DFT results

1. amorphous indium gallium zinc oxide with an atomic ratio of In:Ga:Zn = 2:3:1, O atom (neighbours Ga at 1.83 Å (which has 4 O), In at 2.11 Å (5 O), In at 2.13 Å (4 O); 2.59 Å from the defect) at an O vacancy holding one H (charge +1; as H on metal; the missing O was bonded to 3 In; nearest metals In at 2.0 Å, In at 2.1 Å, In at 2.4 Å, Ga at 3.1 Å and Zn at 3.3 Å): HSE06 on r2SCAN geometries (remark: such values missed their lab check; a learned potential made the glass) ¹⁷O QCC (C_Q) 5.48 MHz, electric field gradient asymmetry parameter 0.56
2. amorphous In-Ga-Zn oxide (In:Ga:Zn = 1:1:4), O atom (bonded to 1 Ga and 3 Zn at 1.89 to 2.17 Å), defect-free, quenched sample 5: HSE06 on r2SCAN geometries (remark: such values missed their lab check; a learned potential made the glass) ¹⁷O QCC (C_Q) 2.58 MHz
3. a-InGaO (In:Ga = 1:2), O atom (bonded to 1 In and 3 Ga at 1.90 to 2.54 Å), quenched sample no. 6, free of defects: HSE06 on r2SCAN geometries (remark: such values missed their lab check; a learned potential made the glass) ¹⁷O QCC (C_Q) 2.90 MHz
4. amorphous indium gallium zinc oxide with an atomic ratio of In:Ga:Zn = 2:1:3, O atom (bonded to 4 Zn; 3.25 Å from the defect) at an O vacancy (charge 0; the missing O was bonded to 1 Ga and 3 Zn; nearest metals Ga at 1.6 Å, Zn at 1.7 Å, Zn at 1.9 Å, Zn at 2.4 Å and Zn at 3.4 Å): LAK on r2SCAN geometries (remark: such values missed their lab check; a learned potential made the glass) ¹⁷O QCC (C_Q) 3.48 MHz
5. a-InZnO (In:Zn = 1:2), O atom (bonded to 1 In and 3 Zn at 1.95 to 2.09 Å), quenched sample no. 4, free of defects: r²SCAN (remark: such values missed their lab check; a learned potential made the glass) ¹⁷O QCC (C_Q) 1.00 MHz, electric field gradient asymmetry parameter 0.29
6. a-InZnO (In:Zn = 1:1), O atom (bonded to 2 In and 1 Zn; 3.28 Å from the defect) at an O vacancy (charge 0; the missing O was bonded to 2 In and 2 Zn; nearest metals Zn at 1.7 Å, In at 1.8 Å, In at 2.1 Å, Zn at 2.3 Å and Zn at 3.0 Å): r²SCAN (remark: such values missed their lab check; a learned potential made the glass) ¹⁷O QCC (C_Q) 4.06 MHz, electric field gradient asymmetry parameter 0.50
7. amorphous indium gallium zinc oxide with an atomic ratio of In:Ga:Zn = 1:4:1, O atom (bonded to 3 Ga at 1.87 to 1.99 Å), quenched sample no. 4, free of defects: r²SCAN (remark: such values missed their lab check; a learned potential made the glass) ¹⁷O QCC (C_Q) 4.72 MHz, electric field gradient asymmetry parameter 0.28
8. amorphous indium gallium zinc oxide with an atomic ratio of In:Ga:Zn = 3:1:1, O atom (bonded to 3 In and 1 Ga; 3.51 Å from the defect) at interstitial H (charge -1; as a hydroxyl; nearest metals Ga at 2.5 Å, In at 2.7 Å, Ga at 2.7 Å, In at 2.9 Å and Ga at 3.1 Å): HSE06 on r2SCAN geometries (remark: such values missed their lab check; a learned potential made the glass; it may ionize in a larger cell; metals trap two of the electrons, and in HSE06 such forms are almost never as stable as charge +1; includes a lasting rearrangement of the glass) ¹⁷O QCC (C_Q) 4.34 MHz
9. amorphous indium gallium zinc oxide with an atomic ratio of In:Ga:Zn = 3:2:1, O atom (bonded to 1 In, 1 Ga and 1 Zn at 1.82 to 2.07 Å), quenched sample no. 7, free of defects: r²SCAN (remark: such values missed their lab check; a learned potential made the glass) ¹⁷O QCC (C_Q) 6.11 MHz, electric field gradient asymmetry parameter 0.36
10. a-GaZnO (Ga:Zn = 2:1), O atom (bonded to 2 Ga and 2 Zn; 2.81 Å from the defect) at an O vacancy holding one H (charge -1; as H on metal; the missing O was bonded to 2 Ga and 1 Zn; nearest metals Ga at 1.7 Å, Zn at 2.0 Å, Ga at 2.5 Å, Zn at 3.0 Å and Ga at 3.1 Å): LAK on r2SCAN geometries (remark: such values missed their lab check; a learned potential made the glass; metals trap two of the electrons) ¹⁷O QCC (C_Q) -3.69 MHz
11. a-InZnO (In:Zn = 1:3), O atom (bonded to 1 In and 4 Zn at 2.02 to 2.19 Å), quenched sample no. 5, free of defects: r²SCAN (remark: such values missed their lab check; a learned potential made the glass) ¹⁷O QCC (C_Q) -3.02 MHz, electric field gradient asymmetry parameter 0.24
12. a-InGaO (In:Ga = 3:1), O atom (bonded to 3 In and 1 Ga; 3.06 Å from the defect) at interstitial H (charge +1; as a hydroxyl; nearest metals Ga at 2.4 Å, In at 2.6 Å, In at 2.7 Å, In at 3.4 Å and In at 3.6 Å): HSE06 on r2SCAN geometries (remark: such values missed their lab check; a learned potential made the glass) ¹⁷O QCC (C_Q) 2.62 MHz